First-principles data

According to r2SCAN+D3(BJ), a sheet of SnAu2F8 (P-1) (1 layer) (remark: doubtful) has a mean electron effective mass of 2.57 electron masses.
At the vdW-DF2 level, ScSi<sub>2</sub>TaO<sub>8</sub> (I-4m2, No. 119) shows a mean electron effective mass of 1.94 electron masses.
At the r2SCAN level, a sheet of PtSnTiSe<sub>6</sub> (P312, No. 149) (number of layers: 1) shows a mean electron effective mass of 0.71 electron masses.
At the PBEsol+D3(BJ) level, a sheet of Sb<sub>2</sub>SSeI<sub>2</sub> (Pm, No. 6) (number of layers: 1) shows a mean electron effective mass of 0.32 electron masses.
According to rVV10, Ga<sub>2</sub>Te<sub>3</sub>Se<sub>2</sub> (C2/m, No. 12) has a mean electron effective mass of 0.35 electron masses.
At the PBEsol level, Nb<sub>2</sub>GaAlO<sub>8</sub> (Cm, No. 8) (remark: doubtful) shows a mean electron effective mass of 1.41 electron masses.
At the HSEsol level, a sheet of Mn<sub>2</sub>MgO<sub>8</sub> (P-3m1, No. 164) (thickness of 3 layers) shows a mean electron effective mass of 3.37 electron masses.
According to rVV10, a sheet of PbCa<sub>2</sub>Br<sub>6</sub> (C2/m, No. 12) (number of layers: 1) has a mean electron effective mass of 0.69 electron masses.
According to r2SCAN+rVV10, Ag3ScAl2O6 (C2/m) has a mean electron effective mass of 0.52 electron masses.
At the OFR2 level, alpha-PbO2-type tin dioxide shows a mean electron effective mass of 0.18 electron masses. Experiment gives SnO2 (P42/mnm) an electron mass of 0.3 m_e (density-of-states).
At the r2SCAN+rVV10 level, a sheet of SnO (Pca21) (2 layers) shows a mean electron effective mass of 0.54 electron masses.
At the LDA level, Os<sub>2</sub>SiGe (P2<sub>1</sub>, No. 4) (remark: doubtful) shows a mean electron effective mass of 1.38 electron masses.
According to rMGGAC, AgIBr2 (C2/m) (remark: doubtful) has a mean electron effective mass of 0.47 electron masses.
At the r2SCAN-L level, PtSnS<sub>3</sub>Se (Cm, No. 8) (remark: doubtful) shows a mean electron effective mass of 0.46 electron masses.
At the r2SCAN level, Nb<sub>2</sub>SnBaO<sub>8</sub> (C2/m, No. 12) (remark: doubtful) shows a mean electron effective mass of 2.05 electron masses.
At the r2SCAN level, In<sub>3</sub>AlBa<sub>6</sub>O<sub>12</sub> (Amm2, No. 38) shows a mean electron effective mass of 0.43 electron masses.
At the PBEsol level, Pb<sub>8</sub>Se<sub>3</sub>Te<sub>5</sub> (P2/m, No. 10) (remark: doubtful: the gap is so narrow that the bands may be inverted) shows a mean electron effective mass of 0.12 electron masses.
According to rVV10, a sheet of HfSSe (C2/m, No. 12) (thickness of 3 layers) has a mean electron effective mass of 0.36 electron masses.
According to rev-vdW-DF2, In<sub>4</sub>Sb<sub>4</sub>SeS<sub>3</sub> (Cm, No. 8) has a mean electron effective mass of 0.50 electron masses.
According to TM, GaInS<sub>2</sub>Se (Cm, No. 8) has a mean electron effective mass of 0.20 electron masses.
According to PBEsol, PdCs<sub>2</sub>H<sub>4</sub> (P4<sub>2</sub>/mnm, No. 136) has a mean electron effective mass of 1.27 electron masses.
According to HSE12s, barium pyrovanadate (C2/m, No. 12) has a mean electron effective mass of 2.03 electron masses.
At the PBEsol level, barium metaniobate (Pbam, No. 55) shows a mean electron effective mass of 0.95 electron masses.
According to r2SCAN, GaYF<sub>6</sub> (Fm-3m, No. 225) has a mean electron effective mass of 0.61 electron masses.
At the GAM level, Sn<sub>2</sub>Sr<sub>3</sub>GeF<sub>18</sub> (R32, No. 155) shows a mean electron effective mass of 0.74 electron masses.
According to HSE06+D3(BJ), a sheet of USb<sub>2</sub>O<sub>6</sub> (C2/m, No. 12) (thickness of 2 layers) (remark: doubtful) has a mean electron effective mass of 4.26 electron masses.
According to r2SCAN, Cu<sub>4</sub>ICl<sub>3</sub> (P-43m, No. 215) has a mean electron effective mass of 0.26 electron masses.
According to AK13, HfMgN<sub>2</sub> (P3m1, No. 156) has a mean electron effective mass of 0.86 electron masses.
At the r2SCAN level, CuCNSe (R3m, No. 160) shows a mean electron effective mass of 0.54 electron masses.
According to GLLB-SC, Hf2S3Se (Pm) has a mean electron effective mass of 0.60 electron masses.
At the r2SCAN+D3(BJ) level, a sheet of ZrTeHI (R3m, No. 160) (number of layers: 1) shows a mean electron effective mass of 1.26 electron masses.
According to PBEsol, CaYO2Cl (C2/m) has a mean electron effective mass of 0.44 electron masses.